## diamond cubic Si, complex of a substitutional Ge atom and a substitutional Sn atom, charge 0, atom: Sn with 3 Si at 2.53 Å and 1 Ge at 2.57 Å, part of the defect
PBEsol ΔSCF on r²SCAN geometries results
remark: such values missed their lab check, which had only other elements; one k-point can split like atoms by about 0.3 eV
Sn 3d core-level shift with respect to Sn_Si in the 0 charge state: 0.00 eV

## alpha-Ge, complex of a substitutional Sn atom and H in an interstitial position, at the measured lattice, charge -1, atom: Sn with 4 Ge at 2.61 to 2.81 Å, part of the defect
PBEsol ΔSCF on r²SCAN geometries results
remark: such values missed their lab check, which had only other elements; one k-point can split like atoms by about 0.3 eV
Sn 3d core-level shift with respect to Sn_Ge in the 0 charge state: -0.61 eV

## monoclinic HfO2, complex of a N atom occupying an O lattice site and a Sn atom occupying a Hf lattice site, charge -1, on the O site with 4 Hf at 2.14 to 2.25 Å, atom: Sn with 6 O at 2.05 to 2.54 Å and 1 N at 2.06 Å, part of the defect
HSE06 ΔSCF on r²SCAN geometries results
remark: such values missed their lab check, which had only other elements
Sn 3d core-level shift with respect to Sn_Hf in the 0 charge state: -0.65 eV

## rutile SnO2 (space group P42/mnm), vanadium atom occupying a Sn lattice site, charge +1, atom: Sn with 6 O at 2.03 to 2.15 Å, 3.2 Å from the defect
PBEsol ΔSCF on r²SCAN geometries results
remark: such values missed their lab check, which had only other elements
Sn 3d XPS chemical shift relative to the defect-free host: 0.49 eV